{"compound": "BaSrNi2Sn2", "space_group": "Cm", "system": "+0.75% biaxial strain in the (001) plane", "method": "PET-MAD-S 1.6 (machine-learned potential)", "E_strain [meV/atom]": 0.688, "average of the two in-plane principal stresses (tension taken as positive) [GPa]": 0.553}
{"compound": "perovskite NiKF3", "space_group": "Pm-3m", "system": "+1.5% biaxial strain in the (001) plane", "method": "SevenNet-l3i5 (machine-learned potential)", "E_strain [meV/atom]": 2.789, "average of the two in-plane principal stresses (tension taken as positive) [GPa]": 2.145}
{"compound": "Co5CuTi6", "space_group": "Cmmm", "system": "+2% biaxial strain in the (100) plane", "method": "MACE-MPA-0 (machine-learned potential)", "E_strain [meV/atom]": 6.036, "average of the two in-plane principal stresses (tension taken as positive) [GPa]": 3.474}
{"compound": "trigonal Bi2CN2O2", "space_group": "P-3m1", "system": "-2.4% biaxial strain in the (10-10) plane", "method": "BEEF-vdW", "E_strain [meV/atom]": 8.665, "average of the two in-plane principal stresses (tension taken as positive) [GPa]": -3.455}
{"compound": "Ge6Se5Te", "space_group": "C2/m", "system": "+3% uniaxial strain along [100], other dimensions held", "method": "PET-MAD-S 1.6 (machine-learned potential)", "E_strain [meV/atom]": 4.507, "uniaxial stress (tension positive) [GPa]": 1.911}
{"compound": "tetragonal CdPb3Se4", "space_group": "P4/mmm", "system": "-1% biaxial strain in the (100) plane", "method": "r²SCAN-L", "E_strain [meV/atom]": 1.557, "average of the two in-plane principal stresses (tension taken as positive) [GPa]": -0.971}
{"compound": "TiIr", "space_group": "P4/mmm", "system": "-1.6% uniaxial strain along [001]", "method": "DFT (r2SCAN)", "remark": "doubtful", "E_strain [meV/atom]": 2.902}
{"compound": "tetragonal MnZrGe", "space_group": "I4/mmm", "system": "+1.5% uniaxial strain along [001]", "method": "DFT (PBEsol)", "E_strain [meV/atom]": 2.197, "uniaxial stress (tension positive) [GPa]": 3.106}
{"compound": "monoclinic Sb2AsS2", "space_group": "C2/m", "system": "+3% biaxial strain in the (100) plane", "method": "DFT-LDA", "E_strain [meV/atom]": 10.71, "average of the two in-plane principal stresses (tension taken as positive) [GPa]": 2.483}
{"compound": "orthorhombic Sn2AuSr", "space_group": "Cmcm", "system": "-1% uniaxial strain along [100]", "method": "SevenNet-0 (machine-learned potential)", "E_strain [meV/atom]": 0.146, "uniaxial stress (tension positive) [GPa]": -0.169}
{"compound": "trigonal Al3Cu3Ir2", "space_group": "P3m1", "system": "+0.5% biaxial strain in the (0001) plane", "method": "PET-OMAD-S (machine-learned potential)", "E_strain [meV/atom]": 0.506, "average of the two in-plane principal stresses (tension taken as positive) [GPa]": 1.437}
{"compound": "Ba2TiSnO6", "space_group": "P4/mmm", "system": "+3.6% shear strain between [001] and [110]", "method": "DFT (r2SCAN)", "E_strain [meV/atom]": 6.306, "σ_shear [GPa]": 4.167}
{"compound": "rhombohedral Cr2Se3", "space_group": "R-3", "system": "-3% biaxial strain in the (0001) plane, other dimensions held", "method": "SevenNet-l3i5 (machine-learned potential)", "E_strain [meV/atom]": 17.47, "average of the two in-plane principal stresses (tension taken as positive) [GPa]": -4.683}
{"compound": "orthorhombic Ni3Ti2", "space_group": "Cmcm", "system": "+1% uniaxial strain along [100]", "method": "MACE-MPA-0 (machine-learned potential)", "E_strain [meV/atom]": 0.563, "uniaxial stress (tension positive) [GPa]": 1.380}
{"compound": "monoclinic V2LiNaSe3S", "space_group": "C2/m", "system": "+3% biaxial strain in the (001) plane", "method": "MACE-MPA-0 (machine-learned potential)", "E_strain [meV/atom]": 10.18, "average of the two in-plane principal stresses (tension taken as positive) [GPa]": 2.776}
{"compound": "tetragonal Ir4LaCaAs4", "space_group": "P4/mmm", "system": "+4.5% biaxial strain in the (001) plane", "method": "DFT (r2SCAN)", "E_strain [meV/atom]": 49.43, "average of the two in-plane principal stresses (tension taken as positive) [GPa]": 8.296}
{"compound": "rhombohedral Zn3HgSTe3", "space_group": "R3m", "system": "-0.75% biaxial strain in the (0001) plane", "method": "PET-MAD-S 1.6 (machine-learned potential)", "E_strain [meV/atom]": 0.772, "average of the two in-plane principal stresses (tension taken as positive) [GPa]": -0.619}
{"compound": "ScInTe3", "space_group": "Cmc21", "system": "-1.5% uniaxial strain along [100]", "method": "r²SCAN+D3(BJ)", "E_strain [meV/atom]": 1.321, "uniaxial stress (tension positive) [GPa]": -0.846}
{"compound": "TiO", "space_group": "P-62m", "system": "-1.5% biaxial strain in the (0001) plane", "method": "GFN1-xTB (tight binding)", "E_strain [meV/atom]": 5.051, "average of the two in-plane principal stresses (tension taken as positive) [GPa]": -6.165}
{"compound": "tetragonal ordered Hf0.5Ti0.5O2", "space_group": "P-42_1m", "system": "+0.8% biaxial strain in the (001) plane", "method": "MS2", "E_strain [meV/atom]": 1.619, "average of the two in-plane principal stresses (tension taken as positive) [GPa]": 3.041}
{"compound": "RbCl2", "space_group": "I4/mmm", "system": "+3% biaxial strain in the (110) plane, other dimensions held", "method": "DFT (r2SCAN)", "E_strain [meV/atom]": 4.434, "average of the two in-plane principal stresses (tension taken as positive) [GPa]": 0.618}
{"compound": "orthorhombic Sr3SiO", "space_group": "Imma", "system": "+0.5% biaxial strain in the (100) plane", "method": "DFT (r2SCAN)", "E_strain [meV/atom]": 0.414, "average of the two in-plane principal stresses (tension taken as positive) [GPa]": 0.581}
{"compound": "tetragonal Ga2Ti2Fe", "space_group": "P4/mbm", "system": "+3% biaxial strain in the (001) plane, other dimensions held", "method": "DFT (PBEsol)", "remark": "doubtful", "E_strain [meV/atom]": 22.80}
{"compound": "Bi2O2ClBr", "system": "ultrathin sheet, +1% biaxial strain in its plane", "method": "SevenNet-l3i5+D3(BJ) (machine-learned potential)", "E_strain [meV/atom]": 1.885, "average in-plane stress σ_2D (+ tensile, − compressive) [N/m]": 1.171}
{"compound": "NiIrGe2", "space_group": "P21/c", "system": "-2.25% biaxial strain in the (001) plane, other dimensions held", "method": "PET-OMat-S (machine-learned potential)", "E_strain [meV/atom]": 16.26, "average of the two in-plane principal stresses (tension taken as positive) [GPa]": -8.319}
{"compound": "Ba2SrWO6", "space_group": "C2/m", "system": "+1.5% biaxial strain in the (010) plane", "method": "DFT (PBEsol)", "E_strain [meV/atom]": 3.866, "average of the two in-plane principal stresses (tension taken as positive) [GPa]": 2.816}
{"compound": "monoclinic C4H7I2NS2", "space_group": "Cc", "system": "+1.6% uniaxial strain along [010]", "method": "PET-MAD-S 1.6 (machine-learned potential)", "E_strain [meV/atom]": 0.096, "uniaxial stress (tension positive) [GPa]": 0.104}
{"compound": "monoclinic ordered Hf0.25Zr0.75Se3", "space_group": "Cm", "system": "-3% uniaxial strain along [010]", "method": "SevenNet-0+D3(BJ) (machine-learned potential)", "E_strain [meV/atom]": 3.814, "uniaxial stress (tension positive) [GPa]": -1.785}
{"compound": "orthorhombic Co5Mn3", "space_group": "Pmm2", "system": "+4.5% biaxial strain in the (001) plane, other dimensions held", "method": "MEAM (force field)", "E_strain [meV/atom]": 51.36, "average of the two in-plane principal stresses (tension taken as positive) [GPa]": 14.43}
{"compound": "cubic Pt", "space_group": "Fm-3m", "system": "-3.6% uniaxial strain along [001], other dimensions held", "method": "PET-MAD-S 1.6 (machine-learned potential)", "E_strain [meV/atom]": 15.66, "uniaxial stress (tension positive) [GPa]": -9.449}
{"compound": "zinc-blende InSb", "space_group": "F-43m", "system": "+1.6% biaxial strain in the (110) plane", "method": "SG4", "E_strain [meV/atom]": 4.248, "average of the two in-plane principal stresses (tension taken as positive) [GPa]": 1.249}
{"compound": "trigonal WVCN", "space_group": "P3m1", "system": "+1.6% uniaxial strain along [1-100]", "method": "MACE-MPA-0 (machine-learned potential)", "E_strain [meV/atom]": 2.032, "uniaxial stress (tension positive) [GPa]": 4.207}